First-principles data

Crystal; Space group; Theory; Remark; Mixing energy relative to YMn2Si2 and YRu2Si2 in the I4/mmm structure [meV atom⁻¹]
YMnRuSi2; I-4m2; vdW-DF-cx; doubtful: it includes the strain energy of another functional's geometry; 3.185
Y2MnRu3Si4; C222; HISS; doubtful; 44.87